Calculated properties

DFT-LDA gives a perovskite SrTiO3 supercell of 4 formula units with 1 Ti replaced by Mg and another 2 by Ta (most stable configuration found, fully relaxed, P-1 symmetry, pseudocubic a ≤ b ≤ c) (remark: not checked against measurements; omits the quantum motion that keeps real SrTiO3 non-polar; includes local shifts around the defects) an ionic polarization from formal charges of 0.0 μC/cm².